{"formula": "Y3MnAl3Sn2", "sg": "P-62m", "xc": "optPBE-vdW", "density of states within about 0.2 eV of the Fermi energy [states/eV per atom]": 0.641, "spin polarization near the Fermi level [%]": -60.21, "maximum atom-resolved spin moment [μB]": 2.006}
{"formula": "Hf2CN", "sg": "C2/m", "xc": "DFT-r2SCAN", "density of states within about 0.2 eV of the Fermi energy [states/eV per atom]": 0.207}
{"formula": "MoSi2-type Ti2Pd", "case": "+1.5% strain along [001], no Poisson relaxation", "xc": "DFT (LDA)", "density of states within about 0.2 eV of the Fermi energy [states/eV per atom]": 0.689, "mean carrier speed at the Fermi energy [10⁵ m/s]": 3.883}
{"formula": "Co2PtAl3", "sg": "P3m1", "xc": "TPSS", "density of states within about 0.2 eV of the Fermi energy [states/eV per atom]": 0.725, "spin polarization near the Fermi level [%]": -45.59, "maximum atom-resolved spin moment [μB]": 1.961}
{"formula": "ordered Sn0.6Ge0.4", "sg": "Cm", "case": "under +1.2% shear between [100] and [010]", "xc": "HSEsol", "density of states within about 0.2 eV of the Fermi energy [states/eV per atom]": 0.368}
{"formula": "V2Cu", "sg": "P-3m1", "xc": "r2SCAN-L", "density of states within about 0.2 eV of the Fermi energy [states/eV per atom]": 1.249}
{"formula": "TaV2S4Se2", "sg": "P3m1", "xc": "r2SCAN+D3(BJ)", "density of states within about 0.2 eV of the Fermi energy [states/eV per atom]": 0.328, "spin polarization near the Fermi level [%]": -8.42, "maximum atom-resolved spin moment [μB]": 1.025}
{"formula": "NaBe4Bi3", "sg": "R-3m", "xc": "SCAN", "density of states within about 0.2 eV of the Fermi energy [states/eV per atom]": 0.123}
{"formula": "MoCo4Al5", "sg": "P4/mmm", "case": "(001)-plane biaxial strain: +2.4%, cell clamped out of plane", "xc": "r2SCAN+SOC", "density of states within about 0.2 eV of the Fermi energy [states/eV per atom]": 0.614, "E_strain [meV per atom]": 18.44, "average in-plane stress (tensile positive) [GPa]": 9.678}
{"formula": "Nb5Ni", "sg": "P4/mmm", "xc": "DFT (LDA)", "density of states within about 0.2 eV of the Fermi energy [states/eV per atom]": 1.219}
{"formula": "Ag2CeN2", "sg": "P-3m1", "case": "(0001) plane strained biaxially by -2.4%", "xc": "optB88-vdW", "density of states within about 0.2 eV of the Fermi energy [states/eV per atom]": 0.292}
{"formula": "Pt2In3", "sg": "P-3m1", "case": "under uniaxial strain of -4.5% in the [0001] direction", "xc": "DFT-PBEsol", "density of states within about 0.2 eV of the Fermi energy [states/eV per atom]": 0.231, "uniaxial tensile stress (negative in compression) [GPa]": -8.870}
{"formula": "CrB-type NbB", "sg": "Cmcm", "case": "under uniaxial strain of +1% in the [100] direction", "xc": "DFT (LDA)", "density of states within about 0.2 eV of the Fermi energy [states/eV per atom]": 0.246, "mean carrier speed at the Fermi energy [10⁵ m/s]": 5.774}
{"formula": "VMoB", "sg": "Cmcm", "xc": "BEEF-vdW", "density of states within about 0.2 eV of the Fermi energy [states/eV per atom]": 0.472}
{"formula": "PtNb2Se6", "sg": "C2/m", "case": "(010) plane strained biaxially by -0.8%", "xc": "GFN1-xTB (tight binding)", "density of states within about 0.2 eV of the Fermi energy [states/eV per atom]": 0.435}
{"formula": "VSn", "sg": "P6/mmm", "case": "(10-10) plane strained biaxially by -1%", "xc": "vdW-DF", "density of states within about 0.2 eV of the Fermi energy [states/eV per atom]": 0.818}
{"formula": "Zr2MoGe2", "sg": "P4/mbm", "xc": "vdW-DF3-opt1", "remark": "doubtful: the k-mesh, or the interpolation on it, may be too coarse", "density of states within about 0.2 eV of the Fermi energy [states/eV per atom]": 0.295}
{"formula": "cubic perovskite SrTaO3", "sg": "Pm-3m", "case": "+4.5% biaxial strain in the (110) plane", "xc": "AM05", "density of states within about 0.2 eV of the Fermi energy [states/eV per atom]": 0.242, "E_strain [meV per atom]": 43.60, "average in-plane stress (tensile positive) [GPa]": 11.73}
{"formula": "Ni7Sn", "sg": "Fm-3m", "case": "external pressure of 3 GPa", "xc": "DFT-r2SCAN", "density of states within about 0.2 eV of the Fermi energy [states/eV per atom]": 0.987, "spin polarization near the Fermi level [%]": -65.71, "maximum atom-resolved spin moment [μB]": 0.840}
{"formula": "Hf2TaS5Te", "sg": "P3m1", "case": "(0001) plane strained biaxially by -0.8%", "xc": "rMS-RPBEl", "density of states within about 0.2 eV of the Fermi energy [states/eV per atom]": 0.349}
{"formula": "NbMo3CN3", "sg": "P3m1", "case": "(0001) plane strained biaxially by +1.6%", "xc": "LAK", "density of states within about 0.2 eV of the Fermi energy [states/eV per atom]": 0.322}
{"formula": "AgCO3", "sg": "R-3c", "case": "(0001)-plane biaxial strain: +3%, cell clamped out of plane", "xc": "OFR2", "density of states within about 0.2 eV of the Fermi energy [states/eV per atom]": 0.502, "E_strain [meV per atom]": 12.62, "average in-plane stress (tensile positive) [GPa]": 5.914}
{"formula": "Al2Ga2N3As", "sg": "P3m1", "xc": "DFT-HSE06", "density of states within about 0.2 eV of the Fermi energy [states/eV per atom]": 0.070}
{"formula": "ordered Si0.5Ge0.125Sn0.375", "sg": "P3m1", "xc": "N12", "density of states within about 0.2 eV of the Fermi energy [states/eV per atom]": 0.022}